DFT results

ordered CuIn0.5Ga0.5 in P4/mmm by r2SCAN meta-GGA -> average volume per atom 15 A^3/atom
ordered Al0.5In0.5P0.25As0.25Sb0.5 in Fmm2, uniaxial ε_[100] = +2%, ε⊥ = 0 by GGA-PBEsol -> lowest ω_opt(Γ) (< 0 if imaginary) 58.44 1/cm
ordered TiSb0.5P0.5 in P6_3/mmc by rSCAN -> average volume per atom 18 A^3/atom
AgLaCu in P4/nmm by GGA-PBEsol -> lowest ω_opt(Γ) (< 0 if imaginary) 70.71 1/cm, phonon-limited basal-plane resistivity at 300 K 52.79 μΩ·cm, phonon-limited electrical resistivity ρc at 300 K 100.5 μΩ·cm, electron-phonon mass enhancement parameter λ 1.204, electron mean free path (EMFP) at 300 K 2.223 nm
TiPtCu in P4/nmm by HSE06 hybrid DFT -> average volume per atom 15 A^3/atom
ordered InP0.75As0.25 in P3m1, uniaxial strain ε = +1.6% along [0001] by PET-MAD-S 1.6 (machine-learned potential) -> lowest ω_opt(Γ) (< 0 if imaginary) 42.23 1/cm
zirconium(IV) telluride (ZrTe2) in R-3m, uniaxial strain ε = -1.2% along [11-20] by HSE06+D3(BJ) -> average volume per atom 29 A^3/atom
α-Bi2SeO5 in Aem2, ε_biax = -0.8% in the (100) plane by r2SCAN+D3(BJ) -> computed band gap 3.4 eV
Pt2ZnGa2 in P-3m1 by HSE06 hybrid DFT -> lowest ω_opt(Γ) (< 0 if imaginary) 91.47 1/cm
MgPb3SeTe3 in R3m by GGA-PBEsol -> computed smallest direct gap 0.936 eV
B2NP in P-4m2, ε_biax = +1.5% in the (110) plane by PET-OMat-S (machine-learned potential) -> average volume per atom 9 A^3/atom
Sc2Si2O7 in P21/c, on the lattice of Y2Si2O7 by r2SCAN+D3(BJ) -> direction-averaged optical dielectric constant 3.314, long-wavelength refractive index n∞ averaged over polarisation directions 1.821 [lab value: unstrained Sc2Si2O7 (thortveitite, C2/m): refractive index = 1.809 (single crystal, at 589 nm, greatest principal value)]
Rb2SeF4Br2 in I4/mmm by DFT-LDA -> computed band gap 1.9 eV
FeB-type TiSi in Pnma, +0.5% biaxial strain in the (001) plane by PBEsol+DMFT -> computed band gap 0.0 eV [lab value: unstrained TiSi (Pnma): band gap = 0 eV (metallic, no gap)]
Nb2W3Mo4 in P-3m1, ε_biax = +0.5% in the (0001) plane by GGA-PBEsol -> average volume per atom 16 A^3/atom
Ba2TaO4 in I4/mmm, under 4 GPa pressure by HSE06 hybrid DFT (remark: without LO-TO splitting) -> highest-frequency Γ mode without LO–TO splitting 577 1/cm
Ca3LaCd4Si4 in C2/m by r2SCAN meta-GGA -> electronic density of states near the Fermi level (within about 0.4 eV) 0.344 states/eV per atom, largest normal-mode wavenumber at the simulation cell's Brillouin-zone center 308.0 1/cm
AuBO2 in C2/c by rVV10 -> harmonic average of the effective mass of holes over crystal directions 1.705 m0
Tl2MnCl5Br in I4mm, using the Cs2MnCl5Br cell parameters by optB88-vdW -> magnetic moment per atom 0.3 μB/atom
Hf3NbRh2 in P4/mmm by rev-vdW-DF2 -> heat of formation -0.6 eV per atom
Y3AlSb4 in R3m by WC -> heat of formation -0.4 eV per atom
ordered Sc0.5Al0.5N in P-4m2, ε_biax = -1% in the (001) plane by evGW0@r2SCAN -> computed band gap 3.6 eV
Ba2YAlO5 in Imma by r2SCAN meta-GGA (remark: doubtful) -> harmonic average of the effective mass of holes over crystal directions 0.828 m0
hydrogen (H) in I4/mmm by MACE-MPA-0+D3(BJ) (machine-learned potential) -> lowest ω_opt(Γ) (< 0 if imaginary) 281.1 1/cm
La2Ni4AsPN2 in Amm2 by DFT-LDA (remark: doubtful: it includes the strain energy of another functional's geometry) -> heat of formation -0.9 eV per atom
TaNbBi2O10 in Amm2 by r2SCAN+D3(BJ) -> me* 0.99 m0
PdNiSn4 in P4/mmm, under 4 GPa pressure by r2SCAN meta-GGA -> change in cell volume -3.974 %
Pt8Sn in I4/mmm by r2SCAN meta-GGA -> a-axis lattice constant 8.412 Å, c 3.992 Å, mass per unit volume 19.75 g/cm^3, mean nearest-neighbor separation 2.801 Å
Mg5TaO6 in C2/m by GGA-PBEsol (remark: doubtful: a missing or small moment may come from starting with too little spin, or none) -> bulk elastic modulus 141 GPa
ordered Rb0.5Cs0.25K0.25AgS in C2/m by HISS -> lowest ω_opt(Γ) (< 0 if imaginary) 45.40 1/cm
Hf2CuH2 in I4/mmm by SevenNet-0 (machine-learned potential) (remark: doubtful: it relaxed to a cell whose proportions differ from the given one's by over 8%) -> bulk elastic modulus 118 GPa
Ag2As in P4/nmm by r2SCAN+rVV10 -> average volume per atom 18 A^3/atom